First-principles data

r2SCAN+rVV10 predicts that PdSBrCl [P-1] has a computed EP at the smallest direct gap of 0.24 eV.
r2SCAN+rVV10 gives RbCdSb [P6_3/mmc] a computed EP at the smallest direct gap of 10.80 eV.
r2SCAN+rVV10 predicts that Sn6SiO8 [F-43m] has a computed EP at the smallest direct gap of 0.01 eV.
r2SCAN+rVV10 gives NaNbTe2 [P6_3/mmc] (gap: HSE06, wavelength: 1064, thickness: 500) a computed EP at the smallest direct gap of 1.85 eV.
r2SCAN+rVV10 gives PtBr2F2 [Cmmm] a computed EP at the smallest direct gap of 0.02 eV.
r2SCAN+D4 gives tungstia [P6mm] a computed EP at the smallest direct gap of 0.00 eV.
r2SCAN meta-GGA predicts that SnF2 [P42/mnm] has a computed EP at the smallest direct gap of 2.97 eV.
r2SCAN meta-GGA predicts that Rb4ZnO3 [P6_3/mmc] (gap: HSE06, wavelength: 589, thickness: 500) has a computed EP at the smallest direct gap of 0.59 eV.